DFT results

MACE-MPA-0 (machine-learned potential) run on Nb-Pd compound Nb5Pd [Cmmm, #65] finished: V/N = 17.6 Å³/atom
r²SCAN+D3(BJ) run on ordered Sb2Te0.75S2.25 [Pm, #6] finished: V/N = 26.9 Å³/atom